Compound	Space group	Case	Method	Remark	CBM depth below vacuum [eV]
SnSiO4	P-421m	(001) surface, 11.9 Å film	HSE03	-	4.83
HCdOCl(11-20) surface	P63mc	thickness t = 5.5 Å	DFT (PBEsol)	-	4.54
SnGeSSe	Pmc21	sheet, 1 layer	HSE06@PBE	doubtful	3.65
Sb2S3	C2/m	nanosheet, 1L	HSE06@PBE	-	4.57